Computed values

HSE06 predicts that Co on Si's site in diamond cubic Si (space group Fd-3m) (charge 0, spin 1/2, about C3v symmetry, nucleus: Co with 4 Si at 2.31 to 2.33 Å, part of the defect and with the most spin) (remark: not fully relaxed; may be spin-contaminated) has a net spin on the atom (in its Voronoi cell) of 1.808 electrons, a net s spin on the atom (in its PAW sphere) of 0.014 electrons, a net p spin on the atom (in its PAW sphere) of -0.012 electrons and a net d spin on the atom (in its PAW sphere) of 1.726 electrons.